Calculated properties

β-trigermanium tetranitride(0001) slab, 6.2 Å thick layer by GGA-PBE => valence band maximum below the vacuum level 6.2 eV